We ran DFT (LDA) on wurtzite-type Al0.75Sc0.25N with boron substituted on 4.17% of the cation sites (stress-free, one quasi-random Al34Sc12B2N48 cell, uniform polarization reversal through the layered hexagonal structure) (remark: not checked against measurements) and found that its transition-state energy for polarization switching, relative to the initial polar state is 90.6 meV per formula unit and its energy difference between the reversed and initial states at fixed dopant positions is 0.0 meV per formula unit.